1. HfMoN2 (Pnma, #62): Boltzmann equation in r²SCAN (remark: without scattering by electrons; metallic, and in good metals electrons carry most of the heat; the lattice part leaves out scattering by electrons, so may be too high) ratio of the lattice thermal conductivity in r2SCAN at 300 K in the best direction to that in the worst 2.31, lattice thermal conductivity in r2SCAN at 300 K in the worst direction 9.58 W/(m K), mean lattice thermal conductivity at 300 K by the Boltzmann equation in r2SCAN 13.83 W/(m K)
2. Cu3PS2Te2 (Pmn21, #31): Boltzmann equation in r²SCAN (remark: without scattering by electrons) ratio of the lattice thermal conductivity in r2SCAN at 300 K in the best direction to that in the worst 1.14, lattice thermal conductivity in r2SCAN at 300 K in the worst direction 1.27 W/(m K), mean lattice thermal conductivity at 300 K by the Boltzmann equation in r2SCAN 1.38 W/(m K)
3. O4RuZn (P2/c, #13): Boltzmann equation in r²SCAN (remark: without scattering by spins) ratio of the lattice thermal conductivity in r2SCAN at 300 K in the best direction to that in the worst 2.16, lattice thermal conductivity in r2SCAN at 300 K in the worst direction 3.49 W/(m K), mean lattice thermal conductivity at 300 K by the Boltzmann equation in r2SCAN 5.10 W/(m K)
4. FeO6SbY (C2, #5): Boltzmann equation in r²SCAN (remark: without scattering by spins) ratio of the lattice thermal conductivity in r2SCAN at 300 K in the best direction to that in the worst 1.31, lattice thermal conductivity in r2SCAN at 300 K in the worst direction 6.72 W/(m K), mean lattice thermal conductivity at 300 K by the Boltzmann equation in r2SCAN 7.90 W/(m K)
5. K2MnSe2 (Ibam, #72): Boltzmann equation in r²SCAN (remark: without scattering by spins) ratio of the lattice thermal conductivity in r2SCAN at 300 K in the best direction to that in the worst 2.28, lattice thermal conductivity in r2SCAN at 300 K in the worst direction 0.76 W/(m K), mean lattice thermal conductivity at 300 K by the Boltzmann equation in r2SCAN 1.20 W/(m K)
6. CaO4Ru (P-1, #2): Boltzmann equation in r²SCAN (remark: without scattering by spins) ratio of the lattice thermal conductivity in r2SCAN at 300 K in the best direction to that in the worst 1.71, lattice thermal conductivity in r2SCAN at 300 K in the worst direction 2.32 W/(m K), mean lattice thermal conductivity at 300 K by the Boltzmann equation in r2SCAN 3.03 W/(m K)